Task: estimate the PBEsol result for ScAgGe2 (space group P4/nmm).
Answer: mean atomic volume 17.6 Å3/atom

Q: What does WC give for CdGeZn₂O₄ (space group P2/m)?
A: The hole effective mass (harmonic mean over directions) is 0.654 m_e.

Q: What does rVV10 give for NbWMoS₆ (space group P3m1) (+3% uniaxial deformation along [11-20])?
A: The DOS within ~0.2 eV of EF is 0.322 states/eV per atom, the total energy per atom referenced to zero strain is 8.579 meV atom⁻¹ and the uniaxial stress σ (positive in tension) is 4.703 GPa.

Task: estimate the PBEsol result for RaMoF₆ (space group R-3m).
Answer: formation energy from the elements -3.00 eV atom⁻¹